Computed values

compound & case & theory & remark & result \\
\hline
SiF* + H* → HF* + Si* on Rh(111) & - & harmonic transition-state theory on r2SCAN+rVV10//rev-vdW-DF2 & the same calculation in rev-vdW-DF2 missed its lab check on barriers; the slab's lower magnetic state isn't used & log10(kf/s⁻¹) at 200 °C, per site at unit coverages -13.3; log10(kf/s⁻¹) at 300 °C, per site at unit coverages -8.6; log10(kf/s⁻¹) at 400 °C, per site at unit coverages -5.3; log10 of the reverse rate coefficient in s⁻¹ per surface site at 300 °C, for unit coverages of the reacting species 9.2 \\
CHCHCHCHCH(ads) → CHCHCCHCH(ads) + H(ads) on Si-terminated PtSi(011) (axes b < a < c) & - & harmonic transition-state theory on r2SCAN+rVV10//rev-vdW-DF2 & the same calculation in rev-vdW-DF2 missed its lab check on barriers & log10 kf(200 °C) in s⁻¹ 4.8; log10 kf(300 °C) in s⁻¹ 6.2; log10 kf(400 °C) in s⁻¹ 7.1; log10 of the reverse rate coefficient in s⁻¹ per surface site at 300 °C, for unit coverages of the reacting species 4.5 \\
the reaction CC(O)CHCO* → CHC(C)O* + CO* on Mo(111) & - & harmonic transition-state theory on r2SCAN+rVV10//rev-vdW-DF2 & the same calculation in rev-vdW-DF2 missed its lab check on barriers & log10 kf(200 °C) in s⁻¹ 5.5; log10 kf(300 °C) in s⁻¹ 6.8; log10 kf(400 °C) in s⁻¹ 7.8; log10 of the reverse rate coefficient in s⁻¹ per surface site at 300 °C, for unit coverages of the reacting species 4.3 \\
CCC(ads) → C2(ads) + C(ads) on Si-terminated CoSi2(111) & - & harmonic transition-state theory on r2SCAN+rVV10//rev-vdW-DF2 & the same calculation in rev-vdW-DF2 missed its lab check on barriers; the surface itself rearranges & log10 kf(200 °C) in s⁻¹ 4.8; log10 kf(300 °C) in s⁻¹ 6.3; log10 kf(400 °C) in s⁻¹ 7.4; log10 of the reverse rate coefficient in s⁻¹ per surface site at 300 °C, for unit coverages of the reacting species 9.5 \\
SiHSiH(ads) → 2 SiH(ads) on Ru(10-15) & - & harmonic transition-state theory on r2SCAN+rVV10//rev-vdW-DF2 & the same calculation in rev-vdW-DF2 missed its lab check on barriers; an adsorbate has partly split & log10 kf(200 °C) in s⁻¹ 2.8; log10 kf(300 °C) in s⁻¹ 4.6; log10 kf(400 °C) in s⁻¹ 5.9 \\
scission of surface-bound IrCl(CO)3 into surface-bound IrCl(CO)2 and CO on Ir(111) & - & harmonic transition-state theory on r2SCAN+rVV10//rev-vdW-DF2 & the same calculation in rev-vdW-DF2 missed its lab check on barriers; it probably has a faster way to split & log10 kf(200 °C) in s⁻¹ 12.4; log10 kf(300 °C) in s⁻¹ 12.5; log10 kf(400 °C) in s⁻¹ 12.5; log10 of the reverse rate coefficient in s⁻¹ per surface site at 300 °C, for unit coverages of the reacting species 7.0; log10 γ at 300 °C, γ = reaction probability per gas-surface collision 0.0 \\
the reaction CH3NH2* → CH3NH* + H* on Si-terminated NbSi2(10-12) & - & harmonic transition-state theory on rev-vdW-DF2 & this method missed its lab check on barriers; the surface itself rearranges & log10 kf(200 °C) in s⁻¹ 4.9; log10 kf(300 °C) in s⁻¹ 6.4; log10 kf(400 °C) in s⁻¹ 7.5 \\
the reaction Co(Me-amd)2* + O* → Co(CH3NC(CH3)NCH2)(Me-amd)* + OH* on Co(0001) & Me-amd: N,N'-dimethylacetamidinate & harmonic transition-state theory on RPBE//rev-vdW-DF2 & - & log10(kf/s⁻¹) at 200 °C, per site at unit coverages 4.2; log10(kf/s⁻¹) at 300 °C, per site at unit coverages 5.9; log10(kf/s⁻¹) at 400 °C, per site at unit coverages 7.0; log10 of the reverse rate coefficient in s⁻¹ per surface site at 300 °C, for unit coverages of the reacting species 10.4 \\
CH3N(CH3)CHCH2(ads) → CH3N(CH3)CCH2(ads) + H(ads) on NiAl(110) with mixed Al/Ni termination & - & harmonic transition-state theory on r2SCAN+rVV10//rev-vdW-DF2 & the same calculation in rev-vdW-DF2 missed its lab check on barriers & log10 kf(200 °C) in s⁻¹ 4.2; log10 kf(300 °C) in s⁻¹ 5.8; log10 kf(400 °C) in s⁻¹ 7.0; log10 of the reverse rate coefficient in s⁻¹ per surface site at 300 °C, for unit coverages of the reacting species 4.4; log10 γ at 300 °C, γ = reaction probability per gas-surface collision -3.0 \\
the reaction BBB* → B2* + B* on Si-terminated MnP-type RhSi(011) (axes b < a < c) & - & harmonic transition-state theory on rev-vdW-DF2 & this method missed its lab check on barriers & log10 kf(200 °C) in s⁻¹ 2.9; log10 kf(300 °C) in s⁻¹ 4.6; log10 kf(400 °C) in s⁻¹ 5.8; log10 of the reverse rate coefficient in s⁻¹ per surface site at 300 °C, for unit coverages of the reacting species 11.2 \\
TiI4* + SiCl3* → TiI3* + SiCl3I* on C54-TiSi2(111) (Si termination) & - & harmonic transition-state theory on r2SCAN+rVV10//rev-vdW-DF2 & the same calculation in rev-vdW-DF2 missed its lab check on barriers; close to its periodic image, so may depend on the cell's size; only an estimate, as no saddle converged; further bonds break past the saddle & log10(kf/s⁻¹) at 200 °C, per site at unit coverages 5.3; log10(kf/s⁻¹) at 300 °C, per site at unit coverages 6.5; log10(kf/s⁻¹) at 400 °C, per site at unit coverages 7.3; log10 of the reverse rate coefficient in s⁻¹ per surface site at 300 °C, for unit coverages of the reacting species 8.4 \\
splitting of SiH3SiH* into SiH3* and SiH* on the tetragonal WSi2(112) surface with silicon as the outermost layer & - & harmonic transition-state theory on RPBE//rev-vdW-DF2 & - & log10 kf(200 °C) in s⁻¹ 6.0; log10 kf(300 °C) in s⁻¹ 7.2; log10 kf(400 °C) in s⁻¹ 8.0; log10 of the reverse rate coefficient in s⁻¹ per surface site at 300 °C, for unit coverages of the reacting species 4.4 \\